We ran r2SCAN+rVV10 on the reaction Si-O + H2O → Si-OH + H-O of one molecule with one Si-O bond in Si30B8O72 model of borosilicate glass with four B for every 15 Si (one representative site, d(Si–O) = 1.62 Å, ∠Si–O–Si = 136°, attacked Si bound to 4 O, leaving O to 2 Si) (remark: this method missed its lab check on reaction energies; the glass is a bond-switching model) and found that its reaction free energy (25 °C, 1 bar of each gas) is 0.76 eV, its reaction free energy (400 °C, 1 bar of each gas) is 1.32 eV and its reaction free energy (900 °C, 1 bar of each gas) is 2.02 eV. When the reaction Al-O + H2O → Al-OH + H-O of one molecule with one Al-O bond in a-Zr2Al2O7 (breaking one 1.79 Å bond picked to give a low-energy product, where the target Al has 4 bonds to O and the outgoing O has 2 to Al and 1 to Zr, the breaking one meeting the others at 112° and 135°) is calculated with r2SCAN+rVV10 (remark: this method missed its lab check on reaction energies; a learned potential made the glass; other bonds change too; the search is unsure in glasses with a metal; the molecule falls apart with no barrier; the attacked bond doesn't fully break), the reaction free energy (25 °C, 1 bar of each gas) is -0.25 eV, the reaction free energy (400 °C, 1 bar of each gas) is 0.42 eV and the reaction free energy (900 °C, 1 bar of each gas) is 1.28 eV. We ran r2SCAN+rVV10 on the reaction Si-N + NH3 → Si-NH2 + H-N of one molecule with one Si-N bond in Si-rich a-SiN:H with 13 at.% H (Si52N56H16 model) (at one 1.78 Å bond picked as typical, with the attacked Si bonded to 3 N and 1 Si, and the leaving N to 3 Si at angles of 116° and 122° to the bond) (remark: this method missed its lab check on reaction energies; the glass is a bond-switching model; the attacked bond doesn't fully break) and found that its reaction free energy (25 °C, 1 bar of each gas) is 2.10 eV, its reaction free energy (400 °C, 1 bar of each gas) is 2.75 eV and its reaction free energy (900 °C, 1 bar of each gas) is 3.57 eV. When the reaction Si-O + NH3 → Si-NH2 + H-O of one molecule with one Si-O bond in organosilicate glass (SiCOH) with one methyl group to three Si (modelled as Si30C10O55H30) (at one 1.61 Å bond picked as typical, with the attacked Si bonded to 4 O, and the leaving O to 2 Si at an angle of 132° to the bond) is calculated with r2SCAN+rVV10 (remark: this method missed its lab check on reaction energies; the glass is a bond-switching model), the reaction free energy (25 °C, 1 bar of each gas) is 1.44 eV, the reaction free energy (400 °C, 1 bar of each gas) is 2.06 eV and the reaction free energy (900 °C, 1 bar of each gas) is 2.83 eV. We ran r2SCAN+rVV10 on the reaction Si-O + HCl → Si-Cl + H-O of one molecule with one Si-O bond in amorphous silicon oxycarbide with 9% C and no H (modelled as Si42C10O64) (at one 1.68 Å bond picked for a low product, with the attacked Si bonded to 3 O and 1 C, and the leaving O to 2 Si at an angle of 125° to the bond) (remark: this method missed its lab check on reaction energies; the glass is a bond-switching model) and found that its reaction free energy (25 °C, 1 bar of each gas) is -0.47 eV, its reaction free energy (400 °C, 1 bar of each gas) is 0.09 eV and its reaction free energy (900 °C, 1 bar of each gas) is 0.81 eV. We ran r2SCAN+rVV10 on the reaction Si-O + H2O → Si-OH + H-O of one molecule with one Si-O bond in a-MgSiO3 (at a representative 1.61 Å Si–O bond, attacked Si coordinated by 4 O, leaving O by 1 Si and 3 Mg at 82°, 99° and 113° to the bond) (remark: this method missed its lab check on reaction energies; a learned potential made the glass; other bonds change too; the search is unsure in glasses with a metal; the attacked bond doesn't fully break) and found that its reaction free energy (25 °C, 1 bar of each gas) is 1.49 eV, its reaction free energy (400 °C, 1 bar of each gas) is 2.13 eV and its reaction free energy (900 °C, 1 bar of each gas) is 2.95 eV. When the reaction Si-CH3 + HF → Si-F + CH4 of one molecule with one Si-CH3 bond in organosilicate glass (SiCOH) with one methyl group to each Si (modelled as Si22C22O33H66) (at one 1.84 Å bond picked as typical, with the attacked Si bonded to 3 O and 1 C, and the leaving C to 3 H and 1 Si at angles of 109°, 111° and 113° to the bond) is calculated with r2SCAN+rVV10 (remark: this method missed its lab check on reaction energies; the glass is a bond-switching model), the Gibbs free energy of reaction at 25 °C with the byproduct released to the gas phase and each gas at 1 bar is -1.56 eV, the Gibbs free energy of reaction at 400 °C with the byproduct released to the gas phase and each gas at 1 bar is -1.53 eV and the Gibbs free energy of reaction at 900 °C with the byproduct released to the gas phase and each gas at 1 bar is -1.46 eV. We ran r2SCAN+rVV10 on the reaction Si-Si + NH3 → Si-NH2 + H-Si of one molecule with one Si-Si bond in silicon (amorphous, hydrogenated, 10 at.% H, cell formula H12Si108) (at one 2.48 Å bond picked for a low transition state, with the attacked Si bonded to 1 H and 3 Si, and the leaving Si to 4 Si at angles of 101°, 118° and 126° to the bond) (remark: this method missed its lab check on reaction energies; a learned potential made the glass; some cells of the glass have a lower form) and found that its reaction free energy (25 °C, 1 bar of each gas) is -0.20 eV, its reaction free energy (400 °C, 1 bar of each gas) is 0.36 eV and its reaction free energy (900 °C, 1 bar of each gas) is 1.04 eV. We ran r2SCAN+rVV10 on the reaction Si-C + HCl → Si-Cl + H-C of one molecule with one Si-C bond in amorphous Si36N22C28H54 (SiCN:H, [H] = 39 at.%) (at one 1.89 Å bond picked for a low transition state and for a low product, with the attacked Si bonded to 1 H, 1 N and 2 C, and the leaving C to 1 H and 3 Si at angles of 90°, 110° and 146° to the bond) (remark: this method missed its lab check on reaction energies; the glass is a bond-switching model) and found that its reaction free energy (25 °C, 1 bar of each gas) is -1.56 eV, its reaction free energy (400 °C, 1 bar of each gas) is -0.99 eV and its reaction free energy (900 °C, 1 bar of each gas) is -0.25 eV. When the reaction Si-O + H2O → Si-OH + H-O of one molecule with one Si-O bond in a-Y2Si2O7 (at a representative 1.66 Å Si–O bond, with the attacked Si coordinated by 4 O, and the leaving O by 1 Si and 2 Y at 99° and 126° to that bond) is calculated with r2SCAN+rVV10 (remark: this method missed its lab check on reaction energies; a learned potential made the glass; other bonds change too; the search is unsure in glasses with a metal), the reaction free energy (25 °C, 1 bar of each gas) is 1.21 eV, the reaction free energy (400 °C, 1 bar of each gas) is 1.86 eV and the reaction free energy (900 °C, 1 bar of each gas) is 2.69 eV. We ran r2SCAN+rVV10 on the reaction Si-O + HF → Si-F + H-O of one molecule with one Si-O bond in a-SiO2 (one representative site, d(Si–O) = 1.63 Å, ∠Si–O–Si = 128°, attacked Si bound to 4 O, leaving O to 2 Si) (remark: this method missed its lab check on reaction energies; a learned potential made the glass) and found that its reaction free energy (25 °C, 1 bar of each gas) is 0.71 eV, its reaction free energy (400 °C, 1 bar of each gas) is 1.28 eV and its reaction free energy (900 °C, 1 bar of each gas) is 2.00 eV. We ran r2SCAN+rVV10 on the reaction Si-H + H2 → Si-H + H2 of one molecule with one Si-H bond in hydrogenated a-SiC containing 42 atom % H (Si40C44H60 supercell) (at one 1.49 Å Si–H bond selected for a low transition-state energy, attacked Si coordinated by 1 H and 3 C, leaving H by 1 Si) (remark: this method missed its lab check on reaction energies; the glass is a bond-switching model; an exchange, so it measures only a rearrangement of the glass) and found that its Gibbs free energy of reaction at 25 °C with the byproduct released to the gas phase and each gas at 1 bar is 0.00 eV, its Gibbs free energy of reaction at 400 °C with the byproduct released to the gas phase and each gas at 1 bar is 0.00 eV and its Gibbs free energy of reaction at 900 °C with the byproduct released to the gas phase and each gas at 1 bar is 0.00 eV.